Calculated properties

With DFT-PBEsol, we obtain for the V_Cs× defect in Cs2CuF6 (Fm-3m, cubic) (36-site supercell, all Δμ = 0 relative to the elemental phases) a defect formation enthalpy ΔH_f of 6.47 eV. Calculations on a neutral S vacancy (site 2 of 6) in Cd5HgS6 (P3m1) (36-atom cell, from the pure elements) with PET-OMat-S (machine-learned potential) yield a defect formation enthalpy ΔH_f of 2.75 eV. Calculations on the Si_Ni× defect in CoNi2Si6 (Immm, orthorhombic) (36-site supercell, all Δμ = 0 relative to the elemental phases) with PET-OMat-S (machine-learned potential) yield a defect formation enthalpy ΔH_f of 3.39 eV. Calculations on the V_Sn× defect (site 3 of 4) in Sn4Ge7Si (P3m1, trigonal) (36-site supercell, all Δμ = 0 relative to the elemental phases) with DFT-PBEsol yield a defect formation enthalpy ΔH_f of 1.93 eV. With DFT (LDA), we obtain for the H_i× defect in WS2 (P6_3/mmc, hexagonal) (24-site supercell, μ_S at the S-rich limit) (remark: doubtful: it includes the strain energy of another functional's geometry) a defect formation enthalpy ΔH_f of 1.44 eV. With DFT (r2SCAN), we obtain for a neutral O vacancy (site 2 of 4) in CuGaW2O8 (P2) (24-atom cell, from the pure elements) (remark: doubtful: it includes the strain energy of another functional's geometry) a defect formation enthalpy ΔH_f of 5.03 eV. Calculations on the V_Li× defect in LiFeP (P4/nmm, tetragonal) (24-site supercell, all Δμ = 0 relative to the elemental phases) with PET-OMat-S (machine-learned potential) yield a defect formation enthalpy ΔH_f of 1.45 eV. Calculations on a neutral Sb vacancy in Ga2AlAs2Sb (Imm2) (30-atom cell, from the pure elements) with DFT-PBE yield a defect formation enthalpy ΔH_f of 2.40 eV. Calculations on the V_C× defect (next to 1 Si and 3 Zr) in ZrSiC2 (P3m1, trigonal) (32-site supercell, all Δμ = 0 relative to the elemental phases) with revPBE (remark: doubtful: it includes the strain energy of another functional's geometry) yield a defect formation enthalpy ΔH_f of 1.02 eV. Calculations on a neutral P vacancy in CsSbP2O8 (P-3) (36-atom cell, from the pure elements) with DFT-PBEsol yield a defect formation enthalpy ΔH_f of 11.04 eV. Calculations on a neutral O interstitial in rock-salt ZrC (Fm-3m) (32-atom cell, C-rich) with SevenNet-0 (machine-learned potential) yield a defect formation enthalpy ΔH_f of 0.07 eV. With r²SCAN+SOC, we obtain for a neutral H interstitial in TiNi3-type ThPd3 (P63/mmc) (32-atom cell, Pd-rich) (remark: doubtful: it includes the strain energy of another functional's geometry) a defect formation enthalpy ΔH_f of 0.25 eV. Calculations on a neutral Br interstitial in KO3Br (R3m) (45-atom cell, from the pure elements) with r²SCAN+D4 (remark: doubtful: it includes the strain energy of another functional's geometry) yield a defect formation enthalpy ΔH_f of 1.03 eV. Calculations on a neutral Sn-on-Ti antisite in Ba2TiSnO6 (Amm2) (40-atom cell, from the pure elements) with DFT-PBEsol yield a defect formation enthalpy ΔH_f of 4.60 eV. Calculations on the V_Si× defect (site 2 of 4) in CSi7 (P-4m2, tetragonal) (32-site supercell, μ_C at the C-rich limit) with PET-MAD-S 1.6 (machine-learned potential) yield a defect formation enthalpy ΔH_f of 3.16 eV. With r²SCAN+SOC, we obtain for the V_Zn× defect in LiRuZn2 (Fm-3m, cubic) (32-site supercell, all Δμ = 0 relative to the elemental phases) a defect formation enthalpy ΔH_f of 2.17 eV. Calculations on the As_Ga× defect (next to 1 As and 3 P) in In4Ga2P3As3 (P1, triclinic) (24-site supercell, all Δμ = 0 relative to the elemental phases) with SevenNet-l3i5+D3(BJ) (machine-learned potential) yield a defect formation enthalpy ΔH_f of 1.59 eV. Calculations on the H_i× defect in Ti8C5 (R-3m, rhombohedral) (26-site supercell, all Δμ = 0 relative to the elemental phases) with DFT-PBEsol (remark: doubtful: it includes the strain energy of another functional's geometry) yield a defect formation enthalpy ΔH_f of -1.27 eV. With DFT-PBE, we obtain for a neutral Al vacancy in WAlBi (I4mm) (27-atom cell, from the pure elements) a defect formation enthalpy ΔH_f of 0.94 eV. With AM05, we obtain for the V_K× defect in KNi2Se2 (I4/mmm, tetragonal) (25-site supercell, all Δμ = 0 relative to the elemental phases) (remark: doubtful: it includes the strain energy of another functional's geometry) a defect formation enthalpy ΔH_f of 1.54 eV. Calculations on a neutral S vacancy in Cd4SSe2Te (P3m1) (32-atom cell, from the pure elements) with DFT-PBEsol (remark: doubtful: it includes the strain energy of another functional's geometry) yield a defect formation enthalpy ΔH_f of 3.40 eV. Calculations on the Li_i× defect in ordered Mg0.25Zn0.75O (P3m1, trigonal) (32-site supercell, all Δμ = 0 relative to the elemental phases) with PBE+D3 (remark: doubtful: it includes the strain energy of another functional's geometry) yield a defect formation enthalpy ΔH_f of 0.12 eV. With DFT-PBE, we obtain for the V_Au× defect in fcc Au (27-site supercell, all Δμ = 0 relative to the elemental phases) (remark: doubtful: it includes the strain energy of another functional's geometry) a defect formation enthalpy ΔH_f of 0.36 eV. Measurements on Au (Fm-3m) find a vacancy formation energy of 0.95 eV (best value from quenching and positron annihilation). With vdW-DF-C09, we obtain for a neutral Se vacancy (site 5 of 7) in Mo4Se7Te (Pm) (24-atom cell, from the pure elements) (remark: doubtful: it includes the strain energy of another functional's geometry) a defect formation enthalpy ΔH_f of 3.30 eV.